First-principles data

monoclinic Ti4GeCSn2 [Pm, #6] was studied in PET-OMat-S (machine-learned potential), where its GH equals 26.45 GPa and its Hill Young's modulus EH equals 37.64 GPa.
cubic TiZn2 [Fd-3m, #227] (relaxed from Fd-3m) was studied in PET-OMat-S (machine-learned potential), where its GH equals 64.13 GPa, its Hill Young's modulus EH equals 158.8 GPa, its energy difference ΔE with respect to the P63/mmc phase equals 0.98 meV per atom, its VRH Poisson's ratio equals 0.238, its polycrystalline longitudinal elastic wave velocity vl equals 5.352 km/s and its polycrystalline shear wave velocity equals 3.138 km/s.
trigonal In2AlP2As [P3m1, #156] was studied in GFN1-xTB (tight binding), where its GH equals 21.35 GPa, its Hill Young's modulus EH equals 57.50 GPa, its elastic constant C11 equals 95.57 GPa, its elastic constant C12 equals 48.88 GPa, its elastic constant C13 equals 41.60 GPa and its elastic constant C33 equals 107.2 GPa.
rhombohedral Ti2TaNbCo8 [R3m, #160] was studied in MACE-MPA-0 (machine-learned potential), where its GH equals 72.55 GPa, its Hill Young's modulus EH equals 195.2 GPa, its elastic constant C11 equals 315.5 GPa, its elastic constant C12 equals 161.5 GPa, its elastic constant C13 equals 154.7 GPa and its elastic constant C33 equals 323.9 GPa.